Calculated properties

Q: What does DFT (r2SCAN) give for Ti6FeCo5 intermetallic (space group Cmmm)?
A: The average QTAIM charge of Ti is 1.31 e, the average QTAIM charge of Fe is -1.31 e and the average QTAIM charge of Co is -1.31 e.

Task: estimate the DFT (r2SCAN) result for monoclinic cupric fluoride.
Answer: average QTAIM charge of Cu 1.42 e and average QTAIM charge of F -0.71 e

Task: estimate the DFT (r2SCAN) result for Zr4NiC3 (zirconium nickel carbide) (space group P6_3/mmc).
Answer: average QTAIM charge of Zr 1.84 e, average QTAIM charge of Ni -1.22 e and average QTAIM charge of C -2.05 e

Task: estimate the r²SCAN+rVV10 result for Bi4As3 (bismuth arsenide) (space group R-3m).
Answer: average QTAIM charge of Bi 0.41 e and average QTAIM charge of As -0.55 e

Task: estimate the r²SCAN+U result for LiCrO2 (lithium chromite) (space group Fd-3m).
Answer: average QTAIM charge of Li 0.90 e, average QTAIM charge of Cr 1.81 e and average QTAIM charge of O -1.36 e

Q: What does DFT (r2SCAN) give for La3Mg3Ir2Pt (space group P-62m)?
A: The average QTAIM charge of La is 1.33 e, the average QTAIM charge of Mg is 1.40 e, the average QTAIM charge of Ir is -2.45 e and the average QTAIM charge of Pt is -3.31 e.

Q: What does DFT (r2SCAN) give for Sr3CaRhO6 (space group R-3c)?
A: The average QTAIM charge of Sr is 1.59 e, the average QTAIM charge of Ca is 1.51 e, the average QTAIM charge of Rh is 1.47 e and the average QTAIM charge of O is -1.29 e.

Q: What does DFT (r2SCAN) give for CsInF4·2H2O (space group C2/c)?
A: The average QTAIM charge of Cs is 0.93 e, the average QTAIM charge of In is 2.16 e, the average QTAIM charge of O is -1.30 e, the average QTAIM charge of H is 0.67 e and the average QTAIM charge of F is -0.79 e.

Q: What does r²SCAN+rVV10 give for C10H12Cl2N2Si (space group C2/c)?
A: The average QTAIM charge of N is -1.51 e, the average QTAIM charge of H is -0.02 e, the average QTAIM charge of Si is 2.94 e, the average QTAIM charge of C is 0.19 e and the average QTAIM charge of Cl is -0.78 e.

Q: What does DFT (r2SCAN) give for Mg2AgIn intermetallic (space group Pmm2)?
A: The average QTAIM charge of Mg is 1.51 e, the average QTAIM charge of Ag is -1.50 e and the average QTAIM charge of In is -1.51 e.

Task: estimate the DFT (r2SCAN) result for Ca2Mg2GeSi (space group P4mm).
Answer: average QTAIM charge of Ca 1.37 e, average QTAIM charge of Mg 1.50 e, average QTAIM charge of Ge -2.84 e and average QTAIM charge of Si -2.89 e

Q: What does DFT (r2SCAN) give for TiCoPtZn intermetallic (space group F-43m)?
A: The average QTAIM charge of Ti is 1.52 e, the average QTAIM charge of Co is -0.19 e, the average QTAIM charge of Pt is -1.60 e and the average QTAIM charge of Zn is 0.28 e.

Q: What does DFT (r2SCAN) give for Hf5Al3 intermetallic (space group P6_3/mcm)?
A: The average QTAIM charge of Hf is 0.85 e and the average QTAIM charge of Al is -1.41 e.

Task: estimate the r²SCAN+rVV10 result for Rb3K5Cl8 (rubidium potassium chloride) (space group R-3m).
Answer: average QTAIM charge of Rb 0.85 e, average QTAIM charge of K 0.85 e and average QTAIM charge of Cl -0.85 e

Task: estimate the DFT (r2SCAN) result for Cs4Rb2Zn2O5 (cesium rubidium zinc oxide) (space group C2/m).
Answer: average QTAIM charge of Cs 0.78 e, average QTAIM charge of Rb 0.80 e, average QTAIM charge of Zn 1.07 e and average QTAIM charge of O -1.37 e

Q: What does DFT (r2SCAN) give for CaZrP (calcium zirconium phosphide) (space group P4/nmm)?
A: The average QTAIM charge of Ca is 1.35 e, the average QTAIM charge of Zr is 0.66 e and the average QTAIM charge of P is -2.02 e.

Task: estimate the DFT (r2SCAN) result for TaNb2Mo (space group I4/mmm).
Answer: average QTAIM charge of Ta 0.16 e, average QTAIM charge of Nb 0.22 e and average QTAIM charge of Mo -0.59 e

Task: estimate the DFT (r2SCAN) result for SrCa2Ag2 intermetallic (space group I4/mmm).
Answer: average QTAIM charge of Sr 1.32 e, average QTAIM charge of Ca 1.17 e and average QTAIM charge of Ag -1.83 e

Task: estimate the DFT (r2SCAN) result for SrVOF5 (space group Pbcm).
Answer: average QTAIM charge of Sr 1.77 e, average QTAIM charge of V 2.47 e, average QTAIM charge of O -0.67 e and average QTAIM charge of F -0.71 e

Task: estimate the r²SCAN+rVV10 result for Au2InAlSe4 (space group I-4).
Answer: average QTAIM charge of Au 0.04 e, average QTAIM charge of In 1.14 e, average QTAIM charge of Al 2.19 e and average QTAIM charge of Se -0.85 e

Q: What does DFT (r2SCAN) give for Ru2TaSn intermetallic (space group I4/mmm)?
A: The average QTAIM charge of Ru is -0.89 e, the average QTAIM charge of Ta is 1.34 e and the average QTAIM charge of Sn is 0.44 e.

Q: What does DFT (r2SCAN) give for Zr3Ga intermetallic (space group I4/mmm)?
A: The average QTAIM charge of Zr is 0.49 e and the average QTAIM charge of Ga is -1.48 e.

Q: What does r²SCAN+rVV10 give for CsAgPSe3 (space group P2_1/c)?
A: The average QTAIM charge of Cs is 0.81 e, the average QTAIM charge of Ag is 0.25 e, the average QTAIM charge of P is 0.43 e and the average QTAIM charge of Se is -0.50 e.

Q: What does DFT (r2SCAN) give for RbAlO2 (rubidium aluminate) (space group Fd-3m)?
A: The average QTAIM charge of Rb is 0.86 e, the average QTAIM charge of Al is 2.57 e and the average QTAIM charge of O is -1.71 e.